Computed values

1. alpha-quartz silica [No. 154], bromine substituting for oxygen (BrO), total spin moment of 0 μB in the +1 charge state and 1 μB in the 0 charge state: DD-r²SCAN (remark: one vibration describes it poorly; such values missed their lab check) Huang-Rhys parameter for charge state +1, from the relaxed geometry of charge state 0 62, ħΩ (charge +1, +1/0 configuration coordinate) 51 meV, ħΩ (charge 0, +1/0 configuration coordinate) 50 meV, PL band width W(0 K) for hole capture by the 0 state 0.71 eV